GaVCl3 [R3c] by r2SCAN+rVV10 → magnetization M 0.00 μB per atom
Si39C41 [P-4m2] by HSE06 → crystal density 3.24 g/cm3, energy above the convex hull of competing phases 43 meV/atom
Tl4TiO4 [P42/n], (100) surface by r2SCAN+rVV10 → γ_surf 0.23 J/m^2
Zn3Be12Cu8Zr2Sc4 [C2/m], (1 0 -1) slab by r²SCAN → γ_surf 2.02 J/m^2